First-principles data

Q: What does HSE06+D3(BJ) give for interstitial H near the interface of amorphous Al2O3 on SnO(001) (0.4 Å inside a-Al2O3 from interface 1, coordinated by 1 O (q = +1) or 1 Sn (q = -1)) (remark: one site in one model)?
A: The M_tot (spin) for charge state +1 is 0.00 μ_B, the H–O bond length, the shortest bond of the H atom, in charge state +1 is 0.983 angstrom and the IAO partial charge on H (charge state +1) is 0.37 e.

Q: What does PW6B95-D3(BJ)//ωB97X-D3(BJ) give for the gas-phase ligand exchange MoO2(acac)2 + SiH2I2 → MoO2(acac)I + SiH2IOC(CH3)(CHC(CH3)(O)) (acac: acetylacetonate) (remark: not checked against measurements; a far lower saddle may exist)?
A: The ΔH‡(298 K) relative to separated reactants on the singlet surface is 19.6 kJ/mol.

Task: estimate the LAK on r2SCAN geometries result for an O atom (bonded to 1 In and 2 Zn; 3.85 Å from the defect) at an O vacancy holding two H (charge +2; as one H on metal and a hydroxyl; the missing O was bonded to 2 In, 1 Ga and 1 Zn; nearest metals In at 2.2 Å, Zn at 2.2 Å, In at 2.3 Å, Ga at 2.3 Å and In at 3.4 Å) in amorphous In-Ga-Zn oxide (In:Ga:Zn = 5:1:3) (remark: such values missed their lab check; a learned potential made the glass; the sign means little, as η is near 1).
Answer: electric quadrupole coupling constant C_Q of the O-17 nucleus -2.79 MHz

Task: estimate the LDA on r2SCAN+rVV10 geometries result for an isolated slab with 6 metal-atom layers built from bulk P21/c Hf0.5Zr0.5O2 in the (001) orientation (Hf and Zr in alternate planes, 2×1 cell, bare, doped with 1 Ge for Hf per 53 Å² cell, dopants in the second cation layer at the face with the lower vacuum level before doping) (remark: the same calculation in r2SCAN+rVV10 missed its lab check).
Answer: Ge dopant segregation energy referenced to the mid-film position, negative for favorable segregation -0.070 eV per Ge